DFT results

Task: estimate the PBEsol result for Si: silicon with 3 C and 2 N added, structure c64b76.
Answer: energy from the start -3.47 eV

Q: What does PBEsol give for HfO2: monoclinic HfO2 with 3 C and 1 Ti added, and 1 Hf and 1 O removed, in charge state +2, structure 07857e?
A: The energy from the start is 1.02 eV.

Task: estimate the PBEsol result for WS2: monolayer WS2 with 4 O added and 1 S removed, structure 475eff.
Answer: energy from the start -4.06 eV

Task: estimate the PBEsol result for SiO2: α-quartz with 1 Al, 1 C and 3 H added, and 2 Si removed, in charge state −1, structure 136bd1.
Answer: energy from the start -0.24 eV

Task: estimate the r2SCAN result for Ge: germanium with 2 C added and 3 Ge removed, structure eacf4d.
Answer: energy from the start -0.21 eV

Q: What does PBEsol give for SiC: 4H-SiC with 3 C and 1 O added, and 2 Si removed, structure b513d5?
A: The energy from the start is -6.56 eV.

Task: estimate the PBEsol result for Cu: the Cu(111) surface with 2 Si and 2 H added, structure 2f2514.
Answer: energy from the start -1.40 eV

Task: estimate the PBEsol result for GaN: GaN with 1 C, 1 Ga and 1 O added, and 2 N removed, in charge state +1, structure 695c31.
Answer: energy from the start -0.50 eV

Task: estimate the PBEsol result for MoS2: monolayer MoS2 with 4 O added, structure 34ced9.
Answer: energy from the start -0.49 eV

Task: estimate the r2SCAN result for BN: monolayer hexagonal BN with 2 O added, and 1 B and 2 N removed, structure c2a6f7.
Answer: energy from the start -2.61 eV

Q: What does PBEsol give for AlN: AlN with 1 C added, and 1 Al and 2 N removed, in charge state +1, structure 9722b8?
A: The energy from the start is -1.57 eV.